Simulation summary

At the HISS level, the point defect Pt_{Ir} in Hf-Ta-Ir compound Hf₂TaIr in P4/mmm (1 in 8) shows a DOS within ~0.4 eV of EF of 0.572 states/eV per atom.
According to WC, manganese iron fluoride (MnFe₂F₈) in I4̄2m (remark: not the ground state) has a largest single-site spin moment (m_max) of 4.703 μB.
At the hybrid DFT (HSE06) level, the (001) surface of Pd6Au2Ag in C2/m (7.9 Å film) shows a calculated energy gap of 0.00 eV.
At the DFT-LDA level, the point defect Hf_{Ti} (site 6 of 6) in Ti₂CN in P3m1 (1 in 24) (remark: doubtful: it includes the strain energy of another functional's geometry) shows a substitutional energy of 0.19 eV.
According to r2SCAN+D3(BJ), Ta₁₂S₂₃Br in P31m has a unit-cell parameter a of 5.806 Å and a unit cell dimension c of 23.91 Å.
According to vdW-DF2, CsHg₂TlTe₂Se₂ in C2 (remark: doubtful: it includes the strain energy of another functional's geometry) has a heat of formation of -0.34 eV atom⁻¹.
At the rVV10 level, the (101) facet of zirconium tantalum germanide (Zr₂TaGe₂) in P4/mbm (9.9 Å film) (remark: doubtful: it includes the strain energy of another functional's geometry) shows a specific surface energy of 2.23 J m-2.
According to DFT (r2SCAN), the point defect Sb_{Te} in Ga₂Se₂Te in I4₁md (1 in 6) has a net magnetic moment of the simulation cell (spin only) of 1 μB and a largest single-site spin moment (m_max) of 0.378 μB.
At the DFT (PBEsol) level, the (110) facet of francium potassium yttrium bromide (Fr₂KYBr₆) in Fm3̄m (8.2 Å film) shows a calculated energy gap of 4.09 eV.
At the HSE06+D3(BJ) level, the point defect Co_{S} (site 2 of 2) in S in P3₂ (1 in 27) shows a calculated largest energy gap near the Fermi level of 1.895 eV, a calculated occupied-unoccupied gap of 1.895 eV, a net magnetic moment of the simulation cell (spin only) of 3 μB and a largest single-site spin moment (m_max) of 2.471 μB. When undoped S (Fddd) is measured, the band gap is 2.6 eV (300 K).
According to hybrid DFT (HSE06), the (100) facet of cesium rubidium manganese oxide (Cs₂RbMnO₄) in Imm2 (12.5 Å film) has a total magnetic moment per atom of 0.25 μB per atom.
According to HSE12s, the (110) facet of barium vanadium oxide (Ba₂V₂O₇) in C2/m (12.3 Å film) (remark: doubtful: it includes the strain energy of another functional's geometry) has a specific surface energy of 0.41 J m-2.
At the r2SCAN+D3(BJ)-ATM level, a sheet of ScPoBr in Pmmn (1 layer) shows an ionization potential (IP) of 4.91 eV.
According to WC, a neutral native vanadium interstitial in tungsten titanium vanadium oxide (W₂TiVO₈) in Pmm2 (24-atom cell) has a DOS within ~0.4 eV of EF of 0.567 states/eV per atom, a spin polarization P close to the Fermi level of 28.32 %, a net magnetic moment of the simulation cell (spin only) of 7.947 μB and a largest single-site spin moment (m_max) of 2.559 μB.
At the PET-OMAD-S (machine-learned potential) level, the Pd-Au-Sn compound Pd₄AuSn in C2/m shows a frequency of the lowest Γ-point optical mode (negative values denote imaginary frequencies) of 96.88 cm^-1.
According to DFT-LDA, the (110) facet of Ti-Cr-Ir-Zn compound TiCrIrZn in F4̄3m (6.4 Å film) has a total magnetic moment per atom of 0.64 μB per atom.
According to DFT-LDA, the point defect Sn_{V} in a sheet of vanadium telluride (VTe₄) (1 in 4) (remark: doubtful: the moment doesn't fit the electron count, so bands are partly filled on this k-mesh) has a calculated occupied-unoccupied gap of 0.000 eV.
According to HSE06+D3(BJ), ordered Hf₂Ta₀.₅Nb₀.₅Se₃Te₃ in P1 has a calculated energy gap of 0.00 eV.
According to r2SCAN+SOC, a Heusler HfPd₂Sn(110) slab in Fm3̄m (9.2 Å film) (remark: doubtful: it includes the strain energy of another functional's geometry) has a specific surface energy of 1.37 J m-2.
At the DFT (PBEsol) level, the point defect Rh_{Ni} in hexagonal Ni₃Sn (1 in 18) shows a substitutional energy of 0.01 eV.
At the hybrid DFT (HSE06) level, the neutral point defect Va_{Ca} in calcium thallium oxide (CaTl₂O₄) in Cmcm (42-atom cell) shows a calculated largest energy gap near the Fermi level of 0.988 eV and a calculated occupied-unoccupied gap of 0.000 eV.
According to DFT (PBEsol), the (0001) facet of Ir-Rh compound Ir₃Rh in P6₃/mmc (11.0 Å film) has a DOS within ~0.2 eV of EF of 1.345 states/eV per atom.
According to DFT (PBEsol), the (001) facet of barium tin sulfide (BaSnS₃) in Pnma (14.5 Å film) has a specific surface energy of 0.59 J m-2.
According to hybrid DFT (HSE06), barium calcium magnesium selenide (BaCa₂MgSe₄) in Cmcm has a calculated largest energy gap near the Fermi level of 2.779 eV and a calculated occupied-unoccupied gap of 2.779 eV.